Computed values

| crystal | symmetry | case | functional | remark | Sharvin conductance per unit width [G₀/nm] | ballistic conductance per unit cross-sectional area [×10¹⁵ S/m²] | ballistic conductance per unit area relative to bulk | (σ/τ)/(σ/τ)_bulk at equal constant τ |
|---|---|---|---|---|---|---|---|---|
| Mo2N | No. 141 | freestanding 0.43-nm-thick (100)-oriented thin film, number of atomic layers: 2, T: 300 K, transport axis: [010] | RPBE on rescaled r²SCAN geometries | not checked against measurements | 6.82 | 1.23 | 1.34 | 1.23 |